DFT results

compound; space group; system; method; remark; result
MnPd8; I4/mmm; -; HSE06; -; magnetization M 0.82 μ_B/atom
LaAgSi; #63; -; PBEsol; -; "density of electronic states g(E) within roughly 0.4 eV on either side of the Fermi level 0.474 states/eV per atom; isotropic shear modulus μ (Hill approximation) 47.50 GPa; modulus of elasticity (Hill average) 120.0 GPa; νH 0.263; longitudinal wave speed cL in a polycrystal 4.699 km s⁻¹; transverse acoustic velocity vT in polycrystalline form 2.664 km s⁻¹"
Ti10B3C3Si4; #10; -; r2SCAN+D3(BJ)-ATM; doubtful: it includes the strain energy of another functional's geometry; Ti5C3Si2–Ti5B3Si2 mixing energy (R-3m endmembers as reference) -11.29 meV/atom
BaSrRhGe; #160; -; r2SCAN; -; "cell length a 4.347 Å; c 25.84 Å"
CaRhZn(0 1 0) surface; #62; film thickness 4.4 Å; PBEsol; -; electron work function 3.25 eV
Zr8Au(1 0 0) surface; #139; film thickness 14.3 Å; HSE06; -; calculated bandgap 0.00 eV
La6CO5(0 1 0) surface; #12; film thickness 10.9 Å; WC; -; electron work function 0.90 eV
Cs4Au2AsP; Amm2; -; PBEsol; -; bulk modulus B0 19 GPa
Hg2Zn2S3Te(11-20) surface; #156; film thickness 10.1 Å; r2SCAN; -; calculated smallest valence-to-conduction band gap at the same k-point 1.002 eV
InGa3N2Sb2; #5; -; HSE06; -; density of electronic states g(E) within roughly 0.4 eV on either side of the Fermi level 0.061 states/eV per atom
In2PSb; #2; -; HSE06; -; density of electronic states g(E) within roughly 0.4 eV on either side of the Fermi level 0.251 states/eV per atom
Ga4TeS3; #8; -; LDA; -; me* 0.18 m_e
BaCaTa2O6; P4/mmm; neutral O vacancy (6-fold site), 30-atom cell, from the pure elements; HSE06; doubtful: it includes the strain energy of another functional's geometry; formation enthalpy 6.38 eV
Ti10Ga3As3; #189; substitutional Hf on the Ti site (Hf_Ti) (next to 2 As, 3 Ga and 10 Ti), on 1 of 20 sublattice sites; rev-vdW-DF2; -; density of electronic states g(E) within roughly 0.4 eV on either side of the Fermi level 0.789 states/eV per atom
Si6Ge5Sn; #115; -; r2SCAN+SOC; -; calculated energy gap between occupied and unoccupied states 0.195 eV
Ba2Zn2O2SeTe(11-20) surface; #156; film thickness 10.5 Å; PBEsol; -; ionization energy 4.20 eV